gas-phase reaction Si(CH3)3(N(CH3)2) + Si(OCH3)(OSiH3)3 → Si(CH3)3(OSi(OSiH3)3) + N(CH3)3, second reactant: a molecular model of a methoxy group; surface modeled: silica / PBE0-D3(BJ)//ωB97X-D3(BJ) (remark: not checked against measurements) / ΔH of reaction at 298 K: -114.3 kJ mol⁻¹
orthorhombic SrCa2In2Ge in Cmcm, relaxed using the r2SCAN functional, a the shortest axis and c the longest / PBEsol + Boltzmann transport with a constant mean free path (remark: not checked against measurements) / orbital contribution to the transverse MR ratio (3-axis avg., B·λ = 100 T·nm): 1.0 % / orbital contribution to the transverse MR ratio (3-axis avg., B·λ = 1000 T·nm): 32 % / orbital magnetoresistance with field parallel to current (average of three axes, B times mean free path = 100 T nm): 0.42 % / orbital magnetoresistance with field parallel to current (average of three axes, B times mean free path = 1000 T nm): 14 %
dissociation step *Ti(NH)I3 → *TiI3 + *NH on the (100) facet of TiN terminated by both N and Ti / rev-vdW-DF2 (remark: this method puts whole depositions too far uphill) / reaction energy relative to isolated adsorbed species, without coadsorbate interactions: 2.01 eV
glassy InGaZnO4, O atom (bonded to 2 In, 1 Ga and 1 Zn; 3.12 Å from the defect) at interstitial H (charge -1; as H on metal; nearest metals In at 1.7 Å, Ga at 2.4 Å, In at 2.6 Å, In at 3.1 Å and In at 3.2 Å) / HSE06 on r2SCAN geometries (remark: such values missed their lab check; a learned potential made the glass; usually not the lowest form at this charge; the sign means little, as η is near 1) / electric quadrupole coupling constant C_Q of the O-17 nucleus: 2.75 MHz
otherwise clean Si0.75Ge0.25(001)-2×1, strained to the lattice of Si (−1.0%), reaction H* + H* → H2(g) (recombinative desorption) at neighbouring atoms of two dimers in one row (Ge-H and Ge-H), 2.36 nm² cell / transition-state theory on HSE06-D3(BJ)//r2SCAN+rVV10 (remark: r2SCAN+rVV10 missed its lab check on barriers; one random arrangement of the alloy) / decadic logarithm of the kinetic constant for passing over the barrier, k in s⁻¹, at 400 °C: 2.6 / decadic logarithm of the kinetic constant for passing over the barrier, k in s⁻¹, at 600 °C: 5.1 / decadic logarithm of the kinetic constant for passing over the barrier, k in s⁻¹, at 800 °C: 6.6 / decadic logarithm of the kinetic constant for passing over the barrier, k in s⁻¹, at 1000 °C: 7.7
gas-phase reaction Sc(OiPr)3 → Sc(OiPr)2 + OiPr / a collision-limit estimate on r2SCAN-D4//PBE0-D3(BJ) (remark: not checked against measurements) / upper bound on log10(k∞/s⁻¹) at 200 °C: -31.9 / upper bound on log10(k∞/s⁻¹) at 300 °C: -23.0 / upper bound on log10(k∞/s⁻¹) at 400 °C: -16.7
the aqueous cleavage of the Si-N bond of Si(NH2)2F-NHSiH3 (a cluster model of silicon nitride) by HF, 3 further explicit waters, etchant at 1 mol/L, associative path / r2SCAN-D4/SMD//B3LYP-D4 (remark: this method missed its lab check; probably overstates the barrier, as another protonated group would leave first; another path, with a much lower barrier, may be taken instead; ωB97M-V's Si-N barriers are far below those from measured etch rates) / Gibbs free energy barrier at 25 °C (largest rise from the reactants or any preceding minimum): 53.4 kJ mol⁻¹ / log₁₀(k_TST/s⁻¹) per bond (25 °C, [etchant] = 1 M): 3.4
an extra Cu atom in amorphous Ru70Ta30, relaxed from the largest voids, mean over sites / RPBE on r2SCAN geometries (remark: the same calculation in r2SCAN missed its lab check; a learned potential made the glass; single hops understate the barrier to diffusion) / activation energy of the lowest-barrier elementary jump: 1.30 eV
one Au atom on free-standing pristine monolayer 1T-PtSe2 / r2SCAN+rVV10 (remark: not checked against measurements) / barrier to cross the sheet from its landing position: 2.34 eV
isolated neutral Ba–Au diatomic system, zero of energy at infinitely separated atoms, lowest electronic state obtained / scalar-relativistic r2SCAN (remark: not checked against measurements) / energy relative to the separated atoms at R = 0.4 Å: 9198.5 eV / energy relative to the separated atoms at R = 0.45 Å: 6440.5 eV / energy relative to the separated atoms at R = 0.5 Å: 4664.1 eV / energy relative to the separated atoms at R = 0.6 Å: 2593.5 eV / energy relative to the separated atoms at R = 0.7 Å: 1495.9 eV / energy relative to the separated atoms at R = 0.8 Å: 905.4 eV
gas-phase dissociative electron attachment e⁻ + SeHEt → SeH⁻ + C2H5 / B2GP-PLYP-D3(BJ)//ωB97X-D3(BJ) (remark: not checked against measurements) / 0 K thermochemical threshold energy: 0.49 eV
TiN(001)/monoclinic HfO2(010)/TiN(001) capacitor with excess oxygen (7.5 atoms/nm²), Al on Hf's site (3.4 Å into the monoclinic HfO2(010) from the electrode's outer plane; nearest its centre are Al at 0.0 Å, O at 1.8 Å and O at 1.8 Å) in a stack / PBEsol on r2SCAN geometries (remark: atoms' shifts narrowly missed their lab check; one small model of the interface) / defect-induced initial-state Hf 4f core-level shift for one atom 3.4 Å from the defect center: -0.12 eV / defect-induced initial-state Hf 4f core-level shift for one atom 3.5 Å from the defect center: -0.02 eV / defect-induced initial-state Ti 2p core-level shift for one atom 3.5 Å from the defect center: -0.01 eV
cubic cuprous oxide in Pn-3m, Ni_{Cu} center, growth conditions chosen to minimise the dopant's formation energy, chemical potentials of -0.84 eV (Ni) and 0 eV (Cu) referenced to the elements / r2SCAN with HSE06 band edges (remark: not checked against measurements) / defect formation energy ΔHD,q (q = 0, EF = EV): 1.21 eV / defect formation energy ΔHD,q (q = -1, EF = EV): 2.89 eV / energy of defect formation with the Fermi level at the gap centre: 1.21 eV
CH4* → CH3* + H* on Rh(111) / rev-vdW-DF2 (remark: not checked against measurements) / reaction energy relative to isolated adsorbed species, without coadsorbate interactions: -0.05 eV
the reaction cyclo[CH2CH2CH2CH2CH2]* → cyclo[CH2CH2CH2CH2CH]* + H* on Al-terminated θ-CuAl2(001) / RPBE//rev-vdW-DF2 (remark: the reactant is unbound in this method, so this means little) / energy barrier for the surface reaction from the adsorbed initial state: 1.46 eV
gas-phase dissociative ionization e⁻ + IrCp(CO)(NH3) → Ir(CO)(NH3) + Cp⁺ + 2 e⁻ / PBE0-D3(BJ)//ωB97X-D3(BJ) (remark: not checked against measurements) / 0 K thermochemical threshold energy: 11.19 eV